With PBEsol on HSE06 geometries, we obtain for the La(Zr)-N(O) associate in monoclinic zirconium oxide (charge +3, spin 1/2, on the O site with 3 Zr at a mean 2.09 Å, about C1 symmetry, nucleus: O with 1 N at 1.36 Å and 3 Zr at 2.30 to 2.36 Å, 1.36 Å from the atom with the most spin) an isotropic ¹⁷O hyperfine constant A_iso of -6.68 MHz, a uniaxial hyperfine constant b of the oxygen-17 nucleus (A∥ = a + 2b) of -23.8 MHz, an eQV_zz/h at the ¹⁷O nucleus of -11.3 MHz and a local spin population from Voronoi analysis of 0.135 electrons. Calculations on the Mg(Hf)-Si(Hf) associate in HZO (No. 7) (polar orthorhombic phase, Hf and Zr in alternate (001) planes, charge -1, spin 1/2, about C1 symmetry, nucleus: O with 1 Hf at 2.04 Å, 1 Zr at 2.15 Å and 1 O at 2.34 Å, with the most spin) with PBEsol on HSE06 geometries (remark: this charge is never the stable one) yield an isotropic ¹⁷O hyperfine constant A_iso of -23.2 MHz, a uniaxial hyperfine constant b of the oxygen-17 nucleus (A∥ = a + 2b) of -89.6 MHz, an eQV_zz/h at the ¹⁷O nucleus of -9.09 MHz and a local spin population from Voronoi analysis of 0.589 electrons. Calculations on the N(O)-Sr(Hf) associate in ferroelectric orthorhombic hafnium dioxide (charge 0, spin 1/2, on the O site with 3 Hf at a mean 2.10 Å, about C1 symmetry, nucleus: O with 1 N at 1.38 Å and 4 Hf at 2.25 to 2.66 Å, 1.38 Å from the atom with the most spin) with r2SCAN on HSE06 geometries (remark: the electron may be partly the host's own; in a test radical the isotropic part was over 25% off the all-electron value) yield an isotropic ¹⁷O hyperfine constant A_iso of -25.4 MHz and a uniaxial hyperfine constant b of the oxygen-17 nucleus (A∥ = a + 2b) of -25.6 MHz. Calculations on the C(O)-Ca(Al) associate in α-aluminium oxide (charge -1, spin 1, about C1 symmetry, nucleus: O with 4 Al at 1.85 to 2.01 Å, 2.63 Å from the atom with the most spin) with HSE06 hybrid DFT yield an isotropic ¹⁷O hyperfine constant A_iso of -12.4 MHz, a uniaxial hyperfine constant b of the oxygen-17 nucleus (A∥ = a + 2b) of -4.06 MHz, an eQV_zz/h at the ¹⁷O nucleus of 2.67 MHz, a η_Q of 0.35, a local spin population from Voronoi analysis of 0.048 electrons and a N_s↑ − N_s↓ in the atom's PAW sphere of 0.003 electrons. Calculations on Co(Y) in cubic yttrium(III) oxide (charge -2, spin 1, on the Y site with 6 O at a mean 2.28 Å, about C1 symmetry, nucleus: O with 1 Co at 2.09 Å and 3 Y at 2.22 to 2.29 Å, 2.09 Å from the atom with the most spin) with r2SCAN on HSE06 geometries (remark: in a test radical the isotropic part was over 25% off the all-electron value) yield an isotropic ¹⁷O hyperfine constant A_iso of -9.86 MHz and a uniaxial hyperfine constant b of the oxygen-17 nucleus (A∥ = a + 2b) of -2.04 MHz. Calculations on the Ge(Si)-S(O) associate in low quartz (silicon dioxide) (charge +1, spin 1/2, about C1 symmetry, nucleus: O with 2 Si at 1.62 to 1.63 Å, 3.04 Å from the atom with the most spin) with r2SCAN on HSE06 geometries (remark: in a test radical the isotropic part was over 25% off the all-electron value) yield an isotropic ¹⁷O hyperfine constant A_iso of -15.0 MHz and a uniaxial hyperfine constant b of the oxygen-17 nucleus (A∥ = a + 2b) of -5.99 MHz.